Simulation summary

According to vdW-DF3-opt1, tetragonal GeScBiTe4 (space group I-4m2) has a frequency of the highest optical mode at Γ in the computed cell of 215.4 1/cm.

According to PBEsol, monoclinic AgSrO2(110) surface (space group C2/m) (14.3 Å thick) has a surface energy per unit area of 1.34 J m-2.

At the PBEsol level, cubic NiSbTe (space group P213) shows a calculated electronic band gap of 0.00 eV.

At the AM05 level, the (10-10) surface of Pb4S2SeTe (space group R-3m) (3.7 Å film) (remark: doubtful: it includes the strain energy of another functional's geometry) shows a surface energy per unit area of 0.44 J m-2.

According to PBEsol, substitutional zinc on the aluminum site (ZnAl) in tetragonal AlAgSiS4 (space group I-4) (1-in-5 replacement) (remark: doubtful) has a substitution energy of 2.01 eV.

At the PBEsol level, substitutional molybdenum on the magnesium site (MoMg) in zinc-blende magnesium selenide (1-in-27 replacement) shows a calculated largest Eg near the Fermi energy of 1.229 eV and a calculated energy gap between occupied and unoccupied states of 0.000 eV. In the lab, undoped MgSe (zinc blende, F-43m) shows a band gap of 4.05 eV (300 K).

At the HISS level, neutral antisite gallium on the bismuth sublattice (GaBi) in orthorhombic BiGa2SbO8 (space group Cmmm) (calculated in a cell of 48 atoms) shows a calculated energy gap between occupied and unoccupied states of 2.778 eV, a net spin magnetization integrated over the cell of 2 μ_B and a largest local spin magnetic moment μ_spin of 0.847 μ_B.

According to PBEsol, tetragonal FeTaZr2(110) surface (space group P4mm) (6.6 Å thick) has a DOS within ~0.2 eV of EF of 1.056 states/eV per atom and a largest local spin magnetic moment μ_spin of 0.000 μ_B.

At the r2SCAN+rVV10 level, substitutional boron on the carbon site (BC) in hexagonal AuZr2C (space group P63/mmc) (1-in-8 replacement) shows a DOS within ~0.4 eV of EF of 0.661 states/eV per atom.

At the SevenNet-l3i5 (machine-learned potential) level, a neutral missing niobium atom (VNb) (site 4 of 5) in monoclinic MoNb11 (space group C2/m) (36-atom supercell, Mo-rich conditions) shows an energy of formation of 2.69 eV.

According to r2SCAN+D3(BJ)-ATM, orthorhombic NbK7As4 (space group Pmn21) (remark: doubtful: it includes the strain energy of another functional's geometry) has a formation energy from the elements of -0.64 eV/atom.

According to MACE-MPA-0 (machine-learned potential), a neutral missing magnesium atom (VMg) (next to 2 Al, 6 Ga and 4 Mg) in orthorhombic AlGa5Mg6 (space group Immm) (36 atoms per supercell, pure elements as reference) has an energy of formation of 0.65 eV.

According to PBEsol, hexagonal SnRuU (space group P-62m) has a cell parameter a of 7.225 Å, a unit-cell edge length c of 3.957 Å, a ρ_calc of 12.75 g cm⁻³, an average nearest-neighbour interatomic distance of 2.788 Å and a mean interatomic distance between ruthenium and its 9 nearest neighbouring atoms of 2.848 Å. When SnRuU (P-62m) is measured, a = 7.369, c = 3.961 Å (Fe2P type, X-ray diffraction).

According to PET-OMAD-S (machine-learned potential), tetragonal PdSrSi3 (space group I4mm) (remark: without LO-TO splitting) has a highest phonon wavenumber at q = 0 (without LO–TO splitting) of 363 1/cm.

At the vdW-DF-cx level, neutral interstitial boron (B(i)) in trigonal Pt2YSrP2 (space group P-3m1) (24 atoms per supercell, pure elements as reference) (remark: doubtful: it includes the strain energy of another functional's geometry) shows an energy of formation of 1.56 eV.

At the r²SCAN level, trigonal Cu7Ag2 (space group P-31m) shows a DOS within ~0.2 eV of EF of 0.270 states/eV per atom.

At the r2SCAN+D3(BJ) level, tetragonal SnRh8(001) surface (space group I4/mmm) (3.8 Å thick) shows a work function φ of 5.03 eV.

According to r2SCAN+D3(BJ)-ATM, the (100) surface of Sc2Ru3In (space group Cmmm) (8.8 Å film) has a DOS within ~0.2 eV of EF of 0.967 states/eV per atom.

According to rev-vdW-DF2, neutral interstitial hydrogen (H(i)) in tetragonal MoTa8 (space group I4/mmm) (calculated in a cell of 27 atoms) has a DOS within ~0.4 eV of EF of 1.101 states/eV per atom.

At the HSE06 level, orthorhombic In2ZnSc (space group Cmcm) shows a calculated electronic band gap of 0.00 eV.

At the HSE06 level, a neutral missing lanthanum atom (VLa) in cubic Rh3La4 (space group I-43d) (28-atom supercell, La-rich conditions) (remark: doubtful: it includes the strain energy of another functional's geometry) shows an energy of formation of 2.90 eV.

According to HSE06, tetragonal BiAgSTe(100) surface (space group P4/nmm) (7.0 Å thick) (remark: doubtful: it includes the strain energy of another functional's geometry) has a surface energy per unit area of 0.30 J m-2.

At the PBEsol level, substitutional copper on the nickel site (Cu(Ni)) in hexagonal NiVP (space group P-62m) (1-in-9 replacement) (remark: doubtful: the average over energy may be far from the value at the Fermi level itself, and can even change the other way) shows a DOS within ~0.4 eV of EF of 0.912 states/eV per atom.

According to WC, MoMn2Ga (space group P4/mmm) (remark: doubtful: it includes the strain energy of another functional's geometry) has a formation energy from the elements of 0.06 eV/atom.